Simulation summary

| Formula | Space group | System | Functional | Theoretical energy band gap [eV] | experiment |
|---|---|---|---|---|---|
| KVOBr₃Cl | P1, no. 1 | (001)-plane biaxial strain: +1.5% | DSH | 3.59 | - |
| Y3Ga2InN6 | C2/m | - | r2SCAN0 | 2.20 | - |
| TaCu₃ | Pm3̄m, no. 221 | - | HSE12 | 0.00 | - |
| AuAg2 | C2/m | -2.25% biaxial strain in the (001) plane | DFT-LDA | 0.00 | - |
| Ba₂Fe₂OSe₂F₂ | I4/mmm, no. 139 | - | PBEsol+DMFT | 2.21 | - |
| SnPb3S3Se | R3m | - | r2SCAN meta-GGA | 0.35 | - |
| Ti₆PdSb₂ | P6̄2m, no. 189 | - | DFT-LDA | 0.00 | - |
| zinc-blende ZnSe | F-43m | - | DD-RSH-CAM | 2.98 | band gap 2.67 eV (zincblende) |